According to rVV10, ordered ZrSe₁.₇₅S₀.₂₅ in Cm, No. 8 has an enthalpy of formation of -1.4 eV per atom.
According to PBEsol, AgCo₂MnN in P4/mmm, No. 123 has a net magnetic moment μ of 1.1 μB/atom.
According to HSE06, InKRb₂I₃Br in Pm, No. 6 has an enthalpy of formation of -1.5 eV per atom.
According to r²SCAN, CdBe₅Te₆ in P31m, No. 157 has a crystallographic density Dx of 5.228 g/cm^3, a mean nearest-neighbour distance of 2.477 Å, an a-axis length of 7.086 Å, a c lattice constant of 6.742 Å and a Be-site bond length averaged over the 4 nearest neighbours of 2.466 Å.
According to HSE06, WPt2 in Immm (+3% biaxial strain in the (001) plane) has a volume per atom of 16 Å³/atom.
At the HISS level, Cd5SSeTe3 in R3m (on the lattice of Hg5SSeTe3) shows a theoretical VBM–CBM gap of 1.3 eV.
According to PBEsol, Li₂SrGeS₂Se₂ in C2, No. 5 (under biaxial strain of +2% in the (001) plane) has an εs of 11.
At the PBEsol level, AuRbCsF₆ in Cm, No. 8 (+3% (010) biaxial strain, out-of-plane dimension fixed) shows a strain energy per atom of 3.785 meV atom⁻¹ and an average in-plane stress (σxx + σyy)/2 (tensile > 0) of 0.947 GPa.
At the r2SCAN+D3(BJ)-ATM level, AlCdNO in Pmc2₁, No. 26 shows a volume per atom of 13 Å³/atom.
According to PBEsol, CdZn3W4Se16 in P2 has an enthalpy of formation of -0.2 eV per atom.
At the HSE06 level, GaInAu₂Se₄ in I4̄2m, No. 121 shows an enthalpy of formation of -0.4 eV per atom.
At the r²SCAN level, AuSrBaP in F4̄3m, No. 216 shows a directionally averaged hole effective mass (harmonic mean) of 0.261 m₀, a polycrystalline shear modulus in the Voigt-Reuss-Hill approximation of 24.03 GPa, an E_Hill of 61.17 GPa, an elastic stiffness constant C11 of 96.53 GPa and an elastic stiffness constant C12 of 19.01 GPa.